Computed values

According to rVV10, a sheet of YClBr2 [C2/m] (1 layer) has a VBM depth below vacuum of 7.6 eV.

At the SevenNet-0 (machine-learned potential) level, VCo5 [C2/m] shows a ΔEf of -0.1 eV/atom.

At the r2SCAN level, Pd substituting for Co in FeCo2Ga [Fm-3m] (1 in 16) shows a D(E) averaged from about 0.4 eV below to about 0.4 eV above EF of 0.379 states/eV per atom, a spin polarization near the Fermi level of -7.97 %, a net spin magnetic moment per cell of 41.59 μ_B and a highest spin moment of any atom of 3.016 μ_B.

At the PBEsol level, a neutral Sc vacancy in a sheet of Sc₂CF₂ (supercell size: 35 atoms) (remark: doubtful) shows a net spin magnetic moment per cell of 1 μ_B.

At the r2SCAN level, Tl₃Sr [Pm3̄m, cubic] shows a volume of 30 Å^3/atom.

At the SCAN+rVV10 level, Ti incorporated on the Se sublattice in TeSeO₄ [Cc, monoclinic] (1 out of 4) shows a theoretical largest eigenvalue gap in the neighborhood of the Fermi level of 3.137 eV and a theoretical HOMO-LUMO gap of 3.137 eV.

According to PBEsol, ordered Cs₀.₅K₀.₂₅Rb₀.₂₅CaBi [I4mm, tetragonal] has a volume of 42 Å^3/atom.

At the r2SCAN level, Ti2HfIr2CoGa2 [P-4m2] shows a volume of 15 Å^3/atom.